crystal & space group & functional & result \\
\hline
Pt$_{2}$TiO$_{6}$ & P4$_{2}$/mnm & r2SCAN+U & K$_{0}$ 256 GPa \\
ScPt$_{4}$Sn$_{5}$ & P$\bar{6}$m2 & DFT (PBEsol) & K$_{0}$ 123 GPa \\
Au3Cr7O12 & P63/mcm & r2SCAN+U & K$_{0}$ 173 GPa \\
ordered In$_{0.875}$Ga$_{0.125}$Se & R3m & r2SCAN meta-GGA & shear modulus 12 GPa; E 29 GPa \\